Crystal & Space group & System & Functional & Remark & Result \\
\hline
cubic hafnium nitride & Fm-3m & Br_i diffusion, host N pushed off its site and replaced by Br in the relaxed initial state & r²SCAN & not checked against measurements; the small cell strains the interstitial, raising its energy; the small cell strains the saddle, raising its energy & migration barrier for 3D diffusion without ZPE correction 2.74 eV; 3D migration energy barrier Em with zero-point correction 2.73 eV \\
bare GaAs(111)A-(2×2) & - & reaction AsH2C(CH3)3(g) → AsHC(CH3)3* + H* (dissociative adsorption; AsHC(CH3)3 goes to the Ga atom and H to the As atom) at two bonded surface atoms (bare Ga and bare As), cell cross-section 1.66 nm² parallel to the surface & RPBE//r²SCAN+rVV10 & r2SCAN+rVV10 missed its lab check on barriers & ΔE‡ (from the adsorbed state) 1.20 eV; saddle-point energy relative to the separated reactants 1.24 eV; ΔE‡_rev 0.98 eV; overall energy barrier (largest rise from any state to a later one) 1.24 eV \\
amorphous Ta2O5 with 4.7 OH per nm² & - & reaction O-H* + O-Zr(NEtMe)3* → (O)2Zr(NEtMe)2* + HNEtMe (later ligand exchange; following O-H* + Zr(NEtMe)4 → O-Zr(NEtMe)3* + HNEtMe; the grafted Zr is bonded to one O and one OH of the surface), 1.27 nm² cell & RPBE//r²SCAN+rVV10 & not checked against measurements; may be largely strain; one patch of a glass that a learned potential made & E_rxn to fully separated products -1.14 eV; reaction energy to the adsorbed products, before desorption -0.96 eV; E_des (product) -0.18 eV \\
cubic molybdenum & Im-3m & substitutional cadmium (CdMo) & PBEsol on r²SCAN geometries & not checked against measurements & heat of solution of Cd from bulk cadmium 1.56 eV \\
HZO & Pc & substitutional iron on the hafnium site (FeHf), polar orthorhombic phase, Hf and Zr in alternate (001) planes, charge +1, spin 5/2, about C1 symmetry, nucleus: Zr with 7 O at 2.03 to 2.25 Å, 3.31 Å from the atom with the most spin & DD-PBE0 on HSE06 geometries & not checked against measurements; a lower, rearranged state exists & ⁹¹Zr quadrupole coupling constant CQ 20.2 MHz \\
triclinic Ge4SeS3 & P-1 & substitutional iridium on the germanium site (IrGe), ordered alloy, 2i site coordinated by 2 S and 1 Se, mean distance 2.48 Å & HSE06 & - & maximum stable charge state, q_max 1 e; lower limit of the stable charge states -3 e \\
bixbyite (Ia-3) Y2O3 with a hydroxylated (111) face carrying bridging OH at an areal density of 3.1 nm⁻² & - & Ti atom (in C6H18N3Ti; bonded to 3 N, and to O of the surface) of the adsorbed product of the step O-H* + Ti(NMe2)4 → O-Ti(NMe2)3* + HNMe2, θ = 0.52 nm⁻² & PBEsol ΔSCF on r²SCAN+rVV10 geometries & its lab check passed, but had no case like this; its calibration, in a metal, may not carry over; the product may have lower forms; less sure, as electrons probably drifted into a level that the hole pulls down; less sure for a transition metal in a compound & Ti 2p3/2 core ionization energy (relative to the vacuum level of the surface with no adsorbate, calibrated using one experimental peak) 459.97 eV \\
otherwise uncovered germanium (001) surface with 2×1 periodicity & - & reaction F* + H* → HF(g) (recombinative desorption) at the two atoms of one dimer (Ge-F and Ge-H), cell cross-section 2.56 nm² parallel to the surface & HSE06-D3(BJ)//r²SCAN+rVV10 & not checked against measurements & E_rxn to fully separated products 1.43 eV; reaction energy to the adsorbed products, before desorption 1.20 eV; E_des (product) 0.23 eV \\